First-principles data

Compound & Symmetry & Case & Theory & Remark & Result \\
\hline
Hg2ZnSe3 & P3m1 & (11-20) surface, 10.5 Å film & TASK & - & electron affinity 4.3 eV \\
GaB$_2$As$_2$Sb(100) slab & Imm2, No. 44 & 7.1 Å thin film & HSE & - & ionization energy 5.0 eV \\
Sn$_3$CdSe$_4$ & R-3m, No. 166 & - & GGA-PBEsol & - & elastic constant C44 30.64 GPa; Poisson's ratio (Hill average) 0.316; longitudinal speed of sound in a polycrystal 3.802 km/s; transverse speed of sound in a polycrystal 1.971 km/s; elastic Debye temperature 223.6 K \\
Rh$_2$RuZr$_3$(10-10) slab & P-3m1, No. 164 & 11.9 Å thin film & r²SCAN & - & work function 3.7 eV \\
AlGa$_5$Sb$_6$ & Pm, No. 6 & Te$_\text{Sb}$ (site 5 of 6), site fraction 1/12 & HSE & doubtful: it includes the strain energy of another functional's geometry & substitution energy 0.6 eV \\
Ag$_2$Ni$_4$Mg$_5$Li$_7$ & Cm, No. 8 & - & MACE-MPA-0 (machine-learned potential) & - & formation energy 0.0 eV/atom \\
NbTaN(11-20) slab & P-3m1, No. 164 & 9.3 Å thin film & r²SCAN & - & density of states within about 0.2 eV of the Fermi level 0.531 states/eV per atom \\
MoNbSSe$_3$ & Pmm2, No. 25 & Te$_\text{S}$, site fraction 1/4 & HSE06+D3(BJ) & - & density of states within about 0.4 eV of the Fermi level 0.276 states/eV per atom \\
NiY$_2$Ge$_3$ & P6/mmm, No. 191 & Pt$_\text{Ni}$, site fraction 1/4 & HSE & - & density of states within about 0.4 eV of the Fermi level 0.290 states/eV per atom \\
ZrTe$_3$ & P2$_1$/m, No. 11 & Se$_\text{Te}$ (site 3 of 3), site fraction 1/24 & r²SCAN+D3(BJ) & - & substitution energy -0.3 eV \\
Au$_5$Ta & Amm2, No. 38 & - & DFT-LDA & doubtful: it includes the strain energy of another functional's geometry & formation energy 0.0 eV/atom \\
WTa$_5$(100) slab & Cmmm, No. 65 & 13.8 Å thin film & HISS & doubtful: it includes the strain energy of another functional's geometry & surface energy 3.0 J/m2 \\
AuBa$_2$P & - & slab model of the (110) surface, ca. 8 Å thick, in the ordered crystal's own setting, outermost P sites occupied by As & GGA-PBEsol & - & electron affinity 2.8 eV \\
CaHfNi2 & P4/mmm & (110) surface, 6.8 Å film & PET-OMat-S (machine-learned potential) & - & surface energy 1.0 J/m2 \\
ordered ScAs$_{0.5}$Sb$_{0.5}$ & P6$_3$/mmc, No. 194 & As$_\text{Sb}^{0}$, pure-element reservoirs, 32-atom supercell & r²SCAN & - & formation energy -0.7 eV \\
Sn$_3$ZnMg$_4$(110) slab & P4/mmm, No. 123 & 11.3 Å thin film & HISS & - & work function 4.0 eV \\
Mo$_5$WC$_3$ & Cm, No. 8 & - & HSE & - & density of states within about 0.4 eV of the Fermi level 0.424 states/eV per atom \\
Ag$_7$Pd$_2$ & P-62m, No. 189 & Va$_\text{Pd}^{0}$, 27-atom host supercell, Ag-rich regime & mBEEF & doubtful: it includes the strain energy of another functional's geometry & formation energy 0.5 eV \\
PtRuTa$_2$ & I4/mmm, No. 139 & - & HSE & - & calculated band gap 0.0 eV \\
TaTlF$_6$ & Fm-3m, No. 225 & - & HISS & - & calculated band gap 7.1 eV \\
zinc-blende InSb & F-43m & Ru substituting for In, 1 in 16 & DFT-LDA & doubtful: the moment doesn't fit the electron count, so bands are partly filled on this k-mesh & net spin moment of the cell 0.749 μB; largest spin moment on one atom 0.318 μB \\
YCaSeS & R3m, No. 160 & - & r²SCAN+rVV10 & - & formation energy -2.3 eV/atom \\
Ru2O5 & C2/c & N substituting for O (site 3 of 3), 1 in 20 & mBEEF & doubtful: it includes the strain energy of another functional's geometry & substitution energy 3.1 eV \\
SrMoO4 & P21/c & - & HISS & - & calculated band gap 6.7 eV \\
NiRh$_5$(110) slab & P4/mmm, No. 123 & 5.7 Å thin film & r²SCAN & - & calculated band gap 0.0 eV \\
Zr$_4$Sb$_2$AsP & P-3m1, No. 164 & Va$_\text{Zr}^{0}$ (3-fold site), pure-element reservoirs, 32-atom supercell & HSE & doubtful: it includes the strain energy of another functional's geometry & formation energy 4.1 eV \\
RaO(11-20) slab & P6$_3$/mmc, No. 194 & 7.8 Å thin film & HSE & - & electron affinity 0.8 eV \\
Sn$_2$GeTe$_4$ & C2/m, No. 12 & - & r²SCAN & - & volume 32 Å³/atom \\
RuOsMg$_2$O$_8$ & P2, No. 3 & - & r²SCAN & doubtful & volume 11 Å³/atom \\
In$_2$Sc$_2$Y$_3$N$_7$ & R3m, No. 160 & H$_\text{i}^{0}$, supercell of 42 atoms & r²SCAN & - & largest shift of a host atom 0.183 Å \\
Pt$_3$SnS$_4$Se$_4$ & P-3m1, No. 164 & S$_\text{Se}^{0}$ (next to 3 Pt), supercell of 36 atoms & rVV10 & - & calculated widest gap near the Fermi level 0.268 eV; calculated gap between filled and empty levels 0.268 eV \\
PdNb$_5$TiTa & Immm, No. 71 & - & r²SCAN-L & doubtful: it includes the strain energy of another functional's geometry & energy of mixing from Ta2Nb5Pd and Ti2Nb5Pd in the I4/mmm structure 0.803 meV/atom \\